Simulation summary

1. CdN6 (space group C2), uniaxial [100] strain of +1.2%: vdW-DF-cx calculated electronic band gap 2.3 eV
2. Ta2NbGe2Si4 (space group C222): PBEsol+DMFT calculated electronic band gap 0.0 eV
3. Li2SiN2 (space group I4/mmm): AM05 calculated electronic band gap 0.9 eV
4. Ga2In2PSb3 (space group P3m1): MS-B86bl calculated electronic band gap 0.0 eV
5. Sn2Cd2AsSb3 (space group C2), uniaxial [100] strain of -1.5%: DFT-PBEsol calculated electronic band gap 0.0 eV
6. Sr2IrRuFe2Pb4 (space group C222): DFT-HSE06 calculated electronic band gap 0.0 eV
7. GaW4Ge (space group P4/mmm): DFT (LDA) calculated electronic band gap 0.0 eV
8. xenotime-type LuPO4: DFT-HSE06 calculated electronic band gap 8.0 eV; vs experimental value: band gap = 8.27 eV (approximate value)
9. Ag2CaSr (space group P4/mmm): HSEsol calculated electronic band gap 0.0 eV
10. Li2TeBr6 (space group R-3): r2SCANh calculated electronic band gap 3.3 eV
11. Mo3RhPt2 (space group P4/mmm), on the lattice of Ta3RhPt2: DFT (LDA) calculated electronic band gap 0.0 eV
12. AuLaSi (space group Pmmm): DFT-HSE06 calculated electronic band gap 0.0 eV